Computed values

crystal	symmetry	case	functional	remark	highest Γ-point phonon frequency [cm^-1]
orthorhombic Ag1 Cu1 Sn1 Y2	No. 38	at 2 GPa	PET-OMAD-S (machine-learned potential)	without LO-TO splitting	202
hexagonal Ru3 V1	No. 194	-	DFT-HSE06	without LO-TO splitting	259
orthorhombic Ca2 Ni2 Ru1	No. 71	-	PET-OMat-S (machine-learned potential)	without LO-TO splitting	253
tetragonal Ge2 Mo2 Nb1 Zr1	No. 99	-	HSEsol	without LO-TO splitting	281
HfTi5C3	P31m	-	PET-OMAD-S (machine-learned potential)	without LO-TO splitting	675
tetragonal hafnium monosulfide	No. 109	on the lattice of TiS	DFT-HSE06	without LO-TO splitting	444
monoclinic Ag1 Ga1 Se1 Te1	No. 9	at 3 GPa	MACE-MPA-0 (machine-learned potential)	without LO-TO splitting	231
tetragonal Au1 I2 K3	No. 139	-	r2SCAN+D3(BJ)	without LO-TO splitting	129